DFT results

o-HfO<sub>2</sub> in Pca2<sub>1</sub>, Mg<sub>Hf</sub>-Sc<sub>Hf</sub> associate, minimum-energy configuration at every charge state; DD-r2SCAN (remark: the pair may not be bound; its two charges lie on unlike sites or axes; not checked against measurements); (-/3-) transition level above the valence band 2.01 eV; pressure coefficient of the energy separation from the VBM up to the (-1/-3) level 6 meV/GPa; ∂(E<sub>CBM</sub> − ε(-1/-3))/∂P 5 meV/GPa
cubic CaF<sub>2</sub>, Br<sub>i</sub> defect, ground-state configuration along the migration path; HSE06 hybrid DFT (remark: not checked against measurements); P<sub>min</sub> (q = +1, E<sub>F</sub> at VBM), lowest principal value of the elastic dipole tensor P<sub>ij</sub> (P > 0 for expansion) 9.1 eV; intermediate principal value of the force dipole tensor (elastic dipole, positive for dilation of the crystal) in the +1 charge state, E<sub>F</sub> at the valence band top 21.3 eV; largest principal value of the elastic dipole tensor in charge state +1 with the Fermi level at the VBM (positive for lattice expansion) 23.9 eV
gallium zinc oxide (amorphous, 2 Ga per 1 Zn), Ga atom (bonded to 4 O at 1.79 to 1.88 Å), quenched, defect-free, sample ID 7; r2SCAN meta-GGA (remark: such values missed their lab check; a learned potential made the glass); ⁷¹Ga quadrupolar coupling constant C_Q 18.6 MHz; η<sub>Q</sub> 0.62
gas-phase ligand exchange NiH(tmeda)Cl + SiH4 → NiH2(tmeda) + SiH3Cl, tmeda: tetramethylethylenediamine; collision-limit rate theory on ωB97M-V//ωB97X-D3(BJ) (remark: not checked against measurements; no saddle was found, and the real rate may be far lower; a ground state's spin is unsure; needs a change of spin, so may be far slower; a second search found a slower path, over a saddle); log10 of an upper bound on the reaction probability per collision (100 °C, triplet path, high-pressure limit) -9.0; log10 of an upper bound on the reaction probability per collision (200 °C, triplet path, high-pressure limit) -7.1; log10 of an upper bound on the reaction probability per collision (300 °C, triplet path, high-pressure limit) -5.9; log10 of an upper bound on the reaction probability per collision (400 °C, triplet path, high-pressure limit) -5.1
initially clean monoclinic ZrO<sub>2</sub>(-111) with 6.8 × 10¹⁴ O atoms per cm² replaced, each by 2 Br atoms, lateral cell area of 1.33 nm²; r2SCAN+rVV10 (remark: a rebuilt layer, which a real surface needn't reach); mean net Bader charge before modification, lifted surface Zr atoms bonded to 6 added Br atoms 2.65 e; Bader charge after modification (mean), lifted surface Zr bonded to 6 added Br 2.23 e
gaseous Ru(cyclo[CHCHCHCHN])(NH2); ωB97X-D3(BJ); μ<sub>tot</sub> 1.82 D
amorphous In-Zn oxide (In:Zn = 1:5), Zn atom (bonded to 4 O; 3.28 Å from the defect) at an O vacancy (charge +2; the missing O was bonded to 4 Zn; nearest metals Zn at 2.0 Å, Zn at 2.1 Å, Zn at 2.3 Å, Zn at 2.5 Å and Zn at 3.3 Å); LAK on r2SCAN geometries (remark: such values missed their lab check; a learned potential made the glass; includes a lasting rearrangement of the glass; the sign means little, as η is near 1); QCC C_Q for Zn-67 13.0 MHz
beta-Si<sub>3</sub>N<sub>4</sub> in P6<sub>3</sub>/m, Pd<sub>Si</sub> defect, charge -3, spin 1/2, about C1 symmetry, nucleus: N with 2 Si at 1.65 Å and 1 Pd at 2.13 Å, 2.13 Å from the atom with the most spin; r2SCAN on HSE06 geometries; ¹⁴N quadrupole coupling constant e²qQ/h -2.08 MHz; N↑ − N↓ in the atom's Voronoi cell 0.164 electrons
InAlP2 in P-4m2, B on P's site; HSE06 hybrid DFT; maximum stable charge state 0.00 e; lowest stable charge state q -2 e
indium gallium oxide (amorphous, 1 In per 1 Ga), Ga atom (neighbours O at 1.83, 1.85 and 1.86 Å; H at 1.64 Å; nearest metal In at 3.17 Å; 1.64 Å from the defect) at an O vacancy holding one H (charge -1; as H on metal; the missing O was bonded to 1 In and 2 Ga; nearest metals Ga at 1.7 Å, In at 2.0 Å, Ga at 3.0 Å, Ga at 3.5 Å and Ga at 3.5 Å); r2SCAN meta-GGA (remark: such values missed their lab check; a learned potential made the glass; it may ionize in a larger cell; metals trap two of the electrons, and in HSE06 such forms are almost never as stable as charge +1; includes a lasting rearrangement of the glass); ⁷¹Ga quadrupolar coupling constant C_Q 13.5 MHz; η<sub>Q</sub> 0.49
C2* → 2 C* on the Rh(100) surface; optB88-vdW//rev-vdW-DF2 (remark: not checked against measurements); ΔE of reaction with adsorbates at infinite separation -1.68 eV
Ru(0001) (clean), band of the symmetric Ru-C stretch of CH2 bonded to C and two Ru (one mode per cell) at the reacting site after the step Et* → CH2=CH2* + H* (earlier: Et is adsorbed alone), lateral cell size 1.0 nm²; DFT (PBEsol) (remark: the product may have lower forms); mean bond length ⟨r⟩ of the stretching bonds 2.186 angstrom
amorphous In-Ga-Zn oxide (In:Ga:Zn = 1:4:1), metal with a share of the trapped electrons at interstitial H (charge -1; with two electrons trapped on metals); r2SCAN ΔSCF (remark: not checked against measurements; a learned potential made the glass; some sites may ionize in a larger cell; some sites aren't minima in HSE06; most sites include a lasting rearrangement of the glass; most sites are probably less stable than at charge +1); 1σ width of the In 3d core-level shift (CLS) distribution for the 33 sites where that species is In 0.26 eV
w-AlN, Li<sub>Al</sub>-Si<sub>Al</sub> associate, charge -1, C1 symmetry, local vibrational mode: the only one, mainly a stretch of N-Si; RPBE at r2SCAN's lattice (remark: may lie within the host's longitudinal optical band); vibrational frequency in the harmonic approximation 918 cm^-1
a Ga dangling bond (backed by two As and one O) near the interface of Al2O3 on cation-terminated In0.5Ga0.5As(001), 0.5 Å into the In0.5Ga0.5As from interface 2, the lower cation-terminated (001) face of In0.5Ga0.5As against Al2O3, total charge 0, reaction: among the atoms of Ga-H + H′2, a step that breaks In-H and H-H and forms Ga-H, In-O and H-H; HSE06 hybrid DFT (remark: one path at one site in one model; a more direct path may be much lower; not checked against measurements); energy of the transition state with respect to a lone neutral passivated site and a free H<sub>2</sub> molecule 1.02 eV
amorphous InGaZnO_x (In/Ga/Zn molar ratio 3/1/1), Zn atom (bonded to 5 O; 3.99 Å from the defect) at an O vacancy holding two H (charge +2; as one H on metal and a hydroxyl; the missing O was bonded to 1 In and 2 Ga; nearest metals Ga at 1.9 Å, Ga at 2.2 Å, In at 2.8 Å, In at 3.4 Å and In at 3.5 Å); r2SCAN meta-GGA (remark: not checked against measurements; a learned potential made the glass; without the cell's charged background, about 0.2 eV higher per unit of positive charge; with the core hole its sign may differ); Zn 1s XPS binding energy shift (initial-state approximation) referenced to the mean of all Zn sites in the defect-free film -0.39 eV; initial-state Zn 1s core-level shift (CLS) from the same atom's binding energy in the pristine structure -0.14 eV